1. CHCHCHCHC + O → CCHCHCHC + OH reaction with all species adsorbed on Ru(0001): r2SCAN+rVV10//rev-vdW-DF2 (remark: the same calculation in rev-vdW-DF2 missed its lab check) activation energy relative to the separately adsorbed reactants 1.54 eV
2. Mo(110) surface reaction step MoO2F2(s) + BH2(s) → MoO2F(s) + BH2F(s), with (s) denoting an adsorbed surface species: RPBE//rev-vdW-DF2 (remark: the saddle is only one stage's, and another may be higher; DFT didn't follow the whole path) activation energy relative to the separately adsorbed reactants 0.87 eV
3. Rh(CH2CHCH2)3 + O → Rh(CH2CHCH2)2(CH2CHCH) + OH reaction with all species adsorbed on Rh(111): optB88-vdW//rev-vdW-DF2 (remark: the same calculation in rev-vdW-DF2 missed its lab check; a lower path, on which other bonds change too, may exist) activation energy relative to the separately adsorbed reactants 0.80 eV